Calculated properties

Crystal & System & Method & Remark & Result \\
\hline
α-cristobalite SiO$_2$ (101) with silanol number α$_{OH}$ = 4.9 nm⁻² (single silanols) & O atom (in C5H5MgO3; bonded to C and O; accepting an H bond from O; one of 2 alike) of the adsorbed product of the step O-Mg(C5H5)* + O3 → O-Mg(C5H5O3)* (earlier: MgCp2 binds at O-H and loses Cp as CpH), 0.61 nm⁻² coverage & r²SCAN on r²SCAN+rVV10 geometries & the product may have lower forms & ground-state Bader charge of O -0.59 e \\
SiHBr$_3$ on Si-terminated Mo$_5$Si$_3$(110) & - & rev-vdW-DF2 & this method missed its lab check & surface binding energy of the adsorbate, E$_b$ (negative if bound) -0.53 eV; energy of formation from HBr(g), SiH$_4$(g) and H$_2$(g) -2.82 eV \\